Q: What does r²SCAN give for a neutral Nᵢ center in Nb₂MoCrN₄ in C2/m, No. 12 (32 atoms per supercell)?
A: The electronic density of states near the Fermi level (within about 0.4 eV) is 0.194 states/eV per atom, the M_tot per cell is 0.078 μ_B and the maximum local spin moment is 2.326 μ_B.

Q: What does HISS give for TaSn2S4Se2 in C2/m?
A: The electronic density of states near the Fermi level (within about 0.4 eV) is 0.160 states/eV per atom.

Q: What does PBEsol give for a Pb_Ti center in Ti₃Ni₄ in R-3, No. 148 (on 1 of 12 sublattice sites) (remark: doubtful: the cells may differ in a second way, such as a distortion that only some of them made, so their differences needn't come from the stated change)?
A: The electronic density of states near the Fermi level (within about 0.4 eV) is 0.754 states/eV per atom.

Q: What does HSE12s give for a neutral Ge-on-Ag antisite (10-fold site) in Ag5Ge2O6 in P-31m (39-atom cell)?
A: The electronic density of states near the Fermi level (within about 0.4 eV) is 0.118 states/eV per atom.

Task: estimate the r²SCAN result for an As_Si center (site 1 of 5) in VCo₂NiSi₅ in P3m1, No. 156 (on 1 of 20 sublattice sites).
Answer: electronic density of states near the Fermi level (within about 0.4 eV) 0.238 states/eV per atom

Q: What does HSE06 give for ScNiSi in Imma, No. 74?
A: The electronic density of states near the Fermi level (within about 0.4 eV) is 0.485 states/eV per atom.

Q: What does TM give for a neutral Vac_Pd center in LaPdGaN in P4/nmm, No. 129 (32 atoms per supercell)?
A: The electronic density of states near the Fermi level (within about 0.4 eV) is 0.367 states/eV per atom.

Task: estimate the HISS result for an Al_Ge center in Y₂AgGe₂ in P4/mbm, No. 127 (on 1 of 12 sublattice sites).
Answer: electronic density of states near the Fermi level (within about 0.4 eV) 0.361 states/eV per atom

Task: estimate the r²SCAN result for an Ag_Cu center (7-fold site) in SrCuBi in R3m, No. 160 (on 1 of 8 sublattice sites).
Answer: electronic density of states near the Fermi level (within about 0.4 eV) 0.173 states/eV per atom

Task: estimate the r2SCAN+D3(BJ)+SOC result for YCu2Al3 in P6/mmm.
Answer: electronic density of states near the Fermi level (within about 0.4 eV) 0.256 states/eV per atom

Q: What does HISS give for an In_Au center (site 6 of 7) in Au₁₃Cu₂ in P-1, No. 2 (on 1 of 26 sublattice sites)?
A: The electronic density of states near the Fermi level (within about 0.4 eV) is 0.205 states/eV per atom.

Q: What does HSE12 give for Sr₃CaPd₄Ag₄ in Pmm2, No. 25?
A: The electronic density of states near the Fermi level (within about 0.4 eV) is 0.253 states/eV per atom and the energy relative to the composition-weighted average of CaPdAg and SrPdAg in their Imma forms is 0.643 meV atom⁻¹.

Q: What does HSE06 give for a neutral Hᵢ center in Mg₂IrAl₃ in R-3m, No. 166 (24 atoms per supercell)?
A: The electronic density of states near the Fermi level (within about 0.4 eV) is 0.278 states/eV per atom.

Task: estimate the mBEEF result for Zr4PtSi in P4/mcc.
Answer: electronic density of states near the Fermi level (within about 0.4 eV) 0.992 states/eV per atom

Q: What does PBEsol give for a Co_Ni center (8-fold site) in Ni₃Sb₂As₂ in P2₁/c, No. 14 (on 1 of 12 sublattice sites)?
A: The electronic density of states near the Fermi level (within about 0.4 eV) is 0.521 states/eV per atom.

Task: estimate the PBEsol result for YSc₂N₃ in P-3m1, No. 164.
Answer: electronic density of states near the Fermi level (within about 0.4 eV) 0.044 states/eV per atom

Q: What does r²SCAN give for a neutral Vac_Ti center (site 5 of 5) in Ti₅NbC₂N₄ in P3m1, No. 156 (48 atoms per supercell)?
A: The electronic density of states near the Fermi level (within about 0.4 eV) is 0.303 states/eV per atom.

Task: estimate the r²SCAN result for a neutral Li_Ti center in 3R-lithium titanium disulfide (52 atoms per supercell).
Answer: electronic density of states near the Fermi level (within about 0.4 eV) 0.445 states/eV per atom

Q: What does BEEF-vdW give for MnPd3Au2Ni6 in Pmm2?
A: The electronic density of states near the Fermi level (within about 0.4 eV) is 1.332 states/eV per atom, the spin polarization P close to the Fermi level is -46.36 % and the maximum local spin moment is 3.421 μ_B.

Q: What does LAK give for a neutral Vac_Hf center in CrTiHfN₃ in P3m1, No. 156 (24 atoms per supercell) (remark: not the ground state)?
A: The electronic density of states near the Fermi level (within about 0.4 eV) is 0.335 states/eV per atom, the spin polarization P close to the Fermi level is 3.57 % and the maximum local spin moment is 2.704 μ_B.

Task: estimate the LDA result for CaZn3Ge2 in C2/m.
Answer: electronic density of states near the Fermi level (within about 0.4 eV) 0.247 states/eV per atom

Task: estimate the r²SCAN result for FePd3Pt in Cm.
Answer: electronic density of states near the Fermi level (within about 0.4 eV) 0.883 states/eV per atom, spin polarization P close to the Fermi level -43.73 %, Hill shear modulus 60.85 GPa, VRH-averaged elastic modulus E 165.6 GPa, maximum local spin moment 3.552 μ_B and energy relative to the composition-weighted average of FePt₄ and FePd₄ in their I4/m forms -12.00 meV atom⁻¹

Task: estimate the r2SCAN-L result for WVO₄ in I4₁md, No. 109.
Answer: electronic density of states near the Fermi level (within about 0.4 eV) 0.382 states/eV per atom

Task: estimate the HSE06 result for an Ag_Ni center in BaNiSnGe₂ in I4mm, No. 107 (on 1 of 5 sublattice sites).
Answer: electronic density of states near the Fermi level (within about 0.4 eV) 0.293 states/eV per atom

Q: What does r²SCAN give for a Hf_Ti center in C15 TiCo₂ in Fd-3m, No. 227 (on 1 of 8 sublattice sites)?
A: The electronic density of states near the Fermi level (within about 0.4 eV) is 1.310 states/eV per atom.

Task: estimate the BEEF-vdW result for a neutral Arᵢ center in ZnNbF₆ in P312, No. 149 (24 atoms per supercell).
Answer: electronic density of states near the Fermi level (within about 0.4 eV) 0.632 states/eV per atom

Task: estimate the SCAN+rVV10 result for Si substituting for Se (site 1 of 2) in 4Hb-TaSe2 in P63/mmc (1 in 24).
Answer: electronic density of states near the Fermi level (within about 0.4 eV) 0.511 states/eV per atom

Q: What does r²SCAN give for Sn3Ge5 in P-4m2?
A: The electronic density of states near the Fermi level (within about 0.4 eV) is 0.057 states/eV per atom.

Task: estimate the r2SCAN+SOC result for a Sr_Zr center in WC-type zirconium monotelluride (on 1 of 18 sublattice sites).
Answer: electronic density of states near the Fermi level (within about 0.4 eV) 0.398 states/eV per atom

Q: What does HSE06 give for a Sn_Si center in Co₃Si in P6₃/mmc, No. 194 (on 1 of 6 sublattice sites) (remark: doubtful: the cell isn't fully relaxed)?
A: The electronic density of states near the Fermi level (within about 0.4 eV) is 0.297 states/eV per atom, the spin polarization P close to the Fermi level is -15.03 %, the M_tot per cell is 31.62 μ_B and the maximum local spin moment is 1.901 μ_B.

Q: What does mBEEF give for a neutral Vac_N center in Zr₄GaSnN₂ in P-6m2, No. 187 (32 atoms per supercell)?
A: The electronic density of states near the Fermi level (within about 0.4 eV) is 0.483 states/eV per atom.

Task: estimate the rMS-RPBEl result for HfCoGe₂ in P4/nmm, No. 129.
Answer: electronic density of states near the Fermi level (within about 0.4 eV) 0.465 states/eV per atom